Computed values

* HgGaTeI in P3m1: DFT (LDA) shear modulus (VRH average) 16.58 GPa, polycrystalline Young's modulus (Hill) 43.04 GPa, C11 66.73 GPa, C12 20.36 GPa, C13 25.07 GPa, C33 47.35 GPa
* Au$_{5}$Ag$_{6}$Cu in Immm, no. 71: PET-OMat-S (machine-learned potential) shear modulus (VRH average) 22.67 GPa, polycrystalline Young's modulus (Hill) 63.57 GPa, Hill-averaged Poisson ratio 0.402, polycrystalline longitudinal elastic wave velocity v$_{l}$ 3.202 km s⁻¹, v$_{t}$ (polycrystal) 1.295 km s⁻¹, Debye temperature from elastic wave velocities 168.6 K
* Na$_{3}$Sn$_{2}$F$_{6}$Cl in R$\bar{3}$c, no. 167: DFT-PBEsol shear modulus (VRH average) 7.84 GPa, polycrystalline Young's modulus (Hill) 20.85 GPa, C11 36.16 GPa, C12 22.82 GPa
* Sc$_{2}$SSe$_{2}$ in Immm, no. 71: PET-OMat-S (machine-learned potential) shear modulus (VRH average) 32.42 GPa, polycrystalline Young's modulus (Hill) 80.98 GPa, Hill-averaged Poisson ratio 0.249
* Cd$_{4}$HgSeTe$_{4}$ in Cm, no. 8: PET-MAD-S 1.6 (machine-learned potential) shear modulus (VRH average) 11.74 GPa, polycrystalline Young's modulus (Hill) 32.04 GPa, Hill-averaged Poisson ratio 0.365, polycrystalline longitudinal elastic wave velocity v$_{l}$ 3.018 km s⁻¹, v$_{t}$ (polycrystal) 1.392 km s⁻¹, Debye temperature from elastic wave velocities 144.1 K
* Ti2Fe3Pt4 in C2/m: EAM (force field) shear modulus (VRH average) 55.95 GPa, polycrystalline Young's modulus (Hill) 154.2 GPa, Hill-averaged Poisson ratio 0.378, polycrystalline longitudinal elastic wave velocity v$_{l}$ 4.547 km s⁻¹, v$_{t}$ (polycrystal) 2.013 km s⁻¹, Debye temperature from elastic wave velocities 281.0 K
* Cu$_{2}$CdO$_{4}$ in I4$_{1}$/a, no. 88: DFT (LDA) shear modulus (VRH average) 54.02 GPa, polycrystalline Young's modulus (Hill) 145.2 GPa, C11 205.8 GPa, C12 105.7 GPa
* wurtzite CdTe in P6$_{3}$mc, no. 186: Stillinger-Weber (force field) shear modulus (VRH average) 19.94 GPa, polycrystalline Young's modulus (Hill) 51.76 GPa, C11 70.58 GPa, C12 30.35 GPa, C13 26.96 GPa, C33 73.95 GPa; vs expt.: CdTe (F-43m): shear modulus 14.2 GPa, Young's modulus 38.4 GPa